First-principles data

crystal; space group; case; method; remark; result; observed
NiAs-type NbS; -; (112̄0)-oriented surface, 4.9 Å slab; r2SCAN; doubtful; density of states within about 0.2 eV of the Fermi level 0.839 states/eV per atom; -
Ag₂GaY₈; -; film, in (100) orientation,, roughly 8 angstroms thick, using the ordered phase's crystallographic axes; mBEEF; -; density of states within about 0.2 eV of the Fermi level 1.191 states/eV per atom; -
Mo₃Ta₄; R3̄m; -; optB88-vdW; -; density of states within about 0.2 eV of the Fermi level 0.705 states/eV per atom; -
UNI; P4/nmm; sheet, 2 layers; LDA; doubtful; "density of states within about 0.2 eV of the Fermi level 1.908 states/eV per atom; spin polarisation near the Fermi level 99.87 %"; -
Co₄FeNi₃; R3m; (112̄0)-oriented surface, 6.1 Å slab; r2SCAN; -; "density of states within about 0.2 eV of the Fermi level 0.832 states/eV per atom; spin polarisation near the Fermi level -67.14 %; largest spin moment on one atom 3.271 μB"; -
Hf₄ScZn₅; P4/mmm; (110)-oriented surface, 6.9 Å slab; r2SCAN+SOC; -; density of states within about 0.2 eV of the Fermi level 0.925 states/eV per atom; -
Pd₈PtSn₂; Immm; (001)-oriented surface, 17.8 Å slab; PBEsol; -; density of states within about 0.2 eV of the Fermi level 0.633 states/eV per atom; -
Fe; P6/mmm; -; MGGAC; -; "density of states within about 0.2 eV of the Fermi level 0.800 states/eV per atom; mean Fermi velocity 3.167 10⁵ m/s; spin polarisation near the Fermi level -70.20 %; largest spin moment on one atom 2.705 μB"; Fe (γ (fcc)): ordered moment 0.7 μB (for Fe, precipitates in fcc copper, 1.5-4.6 K, neutron diffraction)
Al₅Co₂CuRu₂; P4/mmm; -; r2SCAN+rVV10; doubtful; density of states within about 0.2 eV of the Fermi level 0.316 states/eV per atom; -
MoNTa; Cm; (010)-oriented surface, 7.3 Å slab; LDA; -; density of states within about 0.2 eV of the Fermi level 0.644 states/eV per atom; -
Mg4ScSe5; I4/mmm; (110) surface, 10.8 Å film; r2SCAN; -; density of states within about 0.2 eV of the Fermi level 0.329 states/eV per atom; -
RhSiTi; Pnma; (100)-oriented surface, 9.3 Å slab; rev-vdW-DF2; -; density of states within about 0.2 eV of the Fermi level 0.694 states/eV per atom; -